MACE-MPA-0 (machine-learned potential) gives a neutral Au-on-Y antisite defect (Au_Y) in Y2AuIn8 (space group #65) (33-atom host supercell, chemical potentials taken from the elemental phases) a formation energy of 1.74 eV.
r²SCAN gives the Sc4HfN5(010) surface (space group #71) (thickness t = 8.9 Å) a computed band gap of 0.00 eV.
SevenNet-0 (machine-learned potential) gives a neutral H interstitial (H_i) in La3Au2Ag3 (space group #189) (24-atom host supercell, chemical potentials taken from the elemental phases) a formation energy of -0.53 eV.
PBEsol predicts that the Pd8AuSn2(100) surface (space group #12) (thickness t = 13.3 Å) has a computed band gap of 0.00 eV.
SCAN+rVV10 predicts that P incorporated on the B sublattice (P_B) in La3Pt9ZnB2 (space group #164) (1 out of 4) has a density of states within about 0.4 eV of the Fermi level of 0.276 states/eV per atom.
PBEsol predicts that a (110)-cut slab of Sr4Mg3 (thickness t ≈ 9 Å) has a density of states within about 0.2 eV of the Fermi level of 0.908 states/eV per atom.
optPBE-vdW gives Ta3TiC4 (space group #166) (remark: doubtful: it includes the strain energy of another functional's geometry) a formation energy of -0.77 eV per atom.
PET-MAD-S 1.6 (machine-learned potential) gives Ba4Ru4As3PF4 (space group #107) a bulk modulus of 69 GPa.
HISS+SOC predicts that a (110)-cut slab of MgYAuCu (thickness ≈ 7 Å, Pd substituted for the outermost Au) (remark: doubtful) has a work function of 3.26 eV.
r²SCAN predicts that Hg incorporated on the In sublattice (Hg_In) in CoPdAu2In (space group #156) (1 out of 6) has a substitution energy of 0.86 eV.
r2SCAN+rVV10 predicts that the ordered ScTe0.5S0.5(11-20) surface (space group #160) (thickness t = 7.5 Å) has a work function of 3.51 eV.
r²SCAN predicts that the Os2B3(10-10) surface (space group #194) (thickness t = 5.1 Å) (remark: doubtful) has a density of states within about 0.2 eV of the Fermi level of 0.420 states/eV per atom.